We ran optB88-vdW//rev-vdW-DF2 on the reaction CH3C(CH2)C(CH3)CH3* → dmbd* + H* on Ru(10-15) (dmbd: 2,3-dimethylbutadiene) (remark: not checked against measurements) and found that its energy change of the surface reaction, each species adsorbed on its own is -0.61 eV.
When the reaction Hf-O-H* + TiCl4 → Hf-O-TiCl3* + HCl (next cycle's ligand exchange; following O-H* + HfCl4 → O-HfCl3* + HCl and then O-HfCl3* + H2O → O-HfCl2(OH)* + HCl and then O-HfCl2(OH)* + H2O → O-HfCl(OH)2* + HCl and then O-HfCl(OH)2* + H2O → O-Hf(OH)3* + HCl; the grafted Hf is bonded to one O and one OH of the surface) on α-cristobalite SiO2(101) with 4.9 single silanols per nm² (1.63 nm² cell) is calculated with r2SCAN+rVV10 (remark: other bonds change too), the transition-state interatomic distance of the H–Cl bond made in the reaction is 1.38 Å, the transition-state interatomic distance of the Ti–O bond made in the reaction is 1.88 Å, the d(O–H) at the TS (bond cleaved) is 1.52 Å, the d(Ti–Cl) at the TS (bond cleaved) is 2.64 Å and the lower bound on the imaginary mode frequency at the first-order saddle point is 334 1/cm.
We ran HSE06-D3//r2SCAN+rVV10 on AlMe2Cl adsorbed on amorphous Ta2O5 with 4.7 OH per nm² (molecularly adsorbed at 0.79 per nm²) (remark: not checked against measurements; one small patch, and a learned potential made the glass; the surface is metastable, as it has a lower form) and found that its binding energy relative to ½ (Me2AlCl)2 in the gas phase (negative = more stable than the free molecule) is -1.60 eV.
We ran r2SCAN ΔSCF on a missing O atom paired with Sb incorporated on the Sn sublattice in tetragonal rutile SnO₂ (charge +1, atom: Sb with 5 O at 2.07 to 2.13 Å, part of the defect) (remark: such values missed their lab check, which had only other elements) and found that its Sb 3d core-level shift with respect to Sb_Sn in the +1 charge state is -1.19 eV, its initial-state Sb 3d binding-energy shift with respect to the Sb_Sn defect with charge +1 is -0.88 eV and its core-hole screening contribution to the Sb 3d binding-energy shift with respect to substitutional Sb_Sn with charge +1 is -0.31 eV.
We ran scalar-relativistic r2SCAN on an isolated pair of neutral O and Pb atoms (lowest electronic state found, the interaction energy over the bare nuclei's repulsion) (remark: not checked against measurements) and found that its ratio of the interatomic potential to the unscreened nuclear Coulomb repulsion at 0.5 Å is 0.0551, its ratio of the interatomic potential to the unscreened nuclear Coulomb repulsion at 0.6 Å is 0.0370, its ratio of the interatomic potential to the unscreened nuclear Coulomb repulsion at 0.7 Å is 0.0251 and its ratio of the interatomic potential to the unscreened nuclear Coulomb repulsion at 0.8 Å is 0.0173.
We ran ωB97X-D3(BJ) on gaseous SiH3CH2SiH2Me (name: 1,3-disilabutane) and found that its r(C–H) is 1.102 Å, its shortest C–Si bond length is 1.866 Å, its longest C-Si bond is 1.872 Å and its r(Si–H) is 1.489 Å.
We ran PBE0-D3(BJ)//ωB97X-D3(BJ) on gaseous MoO2Cl2(OH2) (name: aquadichlorodioxomolybdenum) (remark: not checked against measurements) and found that its vertical ionisation energy (VIE) is 11.24 eV, its AIE is 10.29 eV, its E(neutral) − E(anion) with both at the neutral equilibrium geometry is 1.28 eV, its adiabatic electron affinity (optimised anion fragmented but still loosely held together) is 2.71 eV and its vertical detachment energy of the anion (weakly bound fragments) is 3.48 eV.
When a Cr interstitial defect in AlSb [F4̄3m] is calculated with DD-RSH-CAM, the closest chromium–aluminum distance, charge state +1 is 2.76 Å and the closest chromium–aluminum distance, charge state 0 is 2.73 Å.